Simulation summary

## Ba2LaNbO6 (#148)
r2SCAN meta-GGA results
theoretical smallest valence-to-conduction band separation at the same k-point: 3.72 eV

## ordered In0.25Ga0.75Se (#156)
HSE06 hybrid DFT results
theoretical smallest valence-to-conduction band separation at the same k-point: 1.53 eV